Simulation summary

At the r2SCAN level, LuAg2In (I4/mmm) shows an electronic DOS in a window of about ±0.4 eV centered on the Fermi energy of 0.315 states/eV per atom.
At the r2SCAN+D3(BJ) level, CaF2 (P42/mnm) (remark: doubtful: it includes the strain energy of another functional's geometry) shows an E_form of -4.20 eV per atom. Measurements on CaF2 (Fm-3m) find a formation enthalpy of -1220 kJ/mol (298 K).